Simulation summary

PuOs2Ge2 (space group I4/mmm) | r2SCAN meta-GGA | average volume per atom 18.0 Å³/atom
Nb3 Se8 W1 (space group P-6m2, hexagonal) | r²SCAN+D3(BJ) | formation energy per atom -0.88 eV atom⁻¹
rock-salt CaO (space group Fm-3m, cubic), -1.2% uniaxial strain along [110] | rigid-ion Morse (force field) | strain energy per atom 0.866 meV per atom | uniaxial stress (+ tensile, − compressive) -1.695 GPa
Hg2 Li1 Te4 Tl1 (space group I-42m, tetragonal) | r2SCAN meta-GGA | formation energy per atom -0.39 eV atom⁻¹
K1 S4 Sc1 Sn1 (space group Imma, orthorhombic) | DFT (PBEsol) (remark: without LO-TO splitting) | highest phonon wavenumber at q = 0 (without LO–TO splitting) 323 cm-1
Mn4 Nb1 O9 Ta1 (space group P3c1, trigonal), on the lattice of Mg4TaNbO9 | HSE06 hybrid DFT | total magnetic moment per atom 1.33 μ_B/atom
Hf4 S9 Te1 Zr1 (space group P3m1, trigonal) | mBEEF (remark: doubtful: it includes the strain energy of another functional's geometry) | formation energy per atom -1.61 eV atom⁻¹
Hf1 O1 Ti3 (space group Pm-3m, cubic) | DFT (PBEsol) | density of electronic states g(E) within roughly 0.2 eV on either side of the Fermi level 0.781 states/eV per atom | VRH shear modulus G 80.65 GPa | aggregate Young's modulus Y (VRH) 206.4 GPa | elastic modulus C11 235.2 GPa | elastic modulus C12 116.5 GPa | elastic modulus C44 99.05 GPa
Hg1 O6 Ta2 (space group P42/mnm, tetragonal), +3% biaxial strain in the (001) plane, other dimensions held | r2SCAN meta-GGA | strain energy per atom 26.47 meV per atom | average in-plane stress (σ_xx + σ_yy)/2 (tensile > 0) 10.70 GPa
Y3TaO7 (space group Cmcm), +2.25% shear strain between [001] and [100] | DFT (PBEsol) (remark: doubtful) | average electron effective mass 0.97 m_0
Al4 Cd1 Sb4 Se1 (space group R3m, rhombohedral) | DFT-LDA | computed E_g 0.77 eV
Bi1 F6 V1 (space group Fm-3m, cubic) | DFT (PBEsol) | spin polarisation of the electronic states near the Fermi level 100 % | maximum local spin moment 1.805 μ_B
V4InAlC2 (space group P-6m2), at 9 GPa | SOGGA | computed E_g 0.00 eV
Cr2 Hf3 Si4 Ti1 (space group Amm2, orthorhombic), +2% uniaxial strain along [100], other dimensions held | r2SCAN meta-GGA | density of electronic states g(E) within roughly 0.2 eV on either side of the Fermi level 0.494 states/eV per atom | strain energy per atom 5.020 meV per atom | uniaxial stress (+ tensile, − compressive) 5.102 GPa
MgCdS2 (space group P3m1), -1% biaxial strain in the (10-10) plane | r2SCAN meta-GGA | computed E_g (direct) 2.492 eV
Fe1 Pd4 Pt4 (space group I4/mmm, tetragonal) | DFT (PBEsol) | total magnetic moment per atom 0.58 μ_B/atom
Mn2 O6 Sn1 Zn1 (space group R3, rhombohedral), spins ferromagnetic | mTASK | maximum local spin moment 4.426 μ_B
O6 Pd1 Pt2 Sr1 (space group Cmmm, orthorhombic) | MACE-MPA-0 (machine-learned potential) | VRH shear modulus G 55.99 GPa | aggregate Young's modulus Y (VRH) 149.4 GPa | Poisson's ratio (Hill) 0.334 | longitudinal sound speed in the polycrystalline material 5.030 km s⁻¹ | shear sound speed (polycrystalline) 2.510 km s⁻¹ | θ_D from the mean sound velocity 359.3 K
C18H10Cl2O2S2 (space group P21/c, monoclinic) | r²SCAN+D4 | formation energy per atom -0.16 eV atom⁻¹
Ge1 Ni2 (space group P63/mmc, hexagonal) | PET-OMAD-S (machine-learned potential) | average volume per atom 11.4 Å³/atom
Mo2 Re1 S8 Sn1 (space group Pm, monoclinic) | HSE06+D3(BJ) | computed E_g 0.00 eV
H2 Na2 Te1 (space group C2/c, monoclinic) | mBJ (remark: doubtful) | average electron effective mass 0.44 m_0
Ca2 Cu1 Ge2 (space group C2/m, monoclinic), +1% uniaxial strain along [100] | r2SCAN meta-GGA | density of electronic states g(E) within roughly 0.2 eV on either side of the Fermi level 0.302 states/eV per atom | strain energy per atom 0.537 meV per atom | uniaxial stress (+ tensile, − compressive) 0.946 GPa
Br2 Co1 Cr1 S2, nanosheet, +2% uniaxial strain along a shortest lattice vector, other dimensions held | HSE06 hybrid DFT | computed E_g 1.40 eV